First-principles data

1. La-doped ferroelectric HfO2 (Pca21, 12.5% cation substitution, 3.12% of O sites vacant for charge compensation) with dopants filling adjacent (001) cation planes one after another, Hf28La4O62 supercell, cell shape and volume relaxed to zero stress: DFT-HSE06 (remark: not checked against measurements; the polar phase is strongly distorted) computed band gap E_g (counting any defect levels) 5.39 eV
2. NiSi2 (Fm-3m), Be on Si's site: DFT-r2SCAN Bader charge on Be 1.57 e, Be site moment, m(Be) 0 μ_B, defect relaxation volume -7.4 Å3, closest Be-Ni contact 2.36 Å, closest Be-Si contact 2.61 Å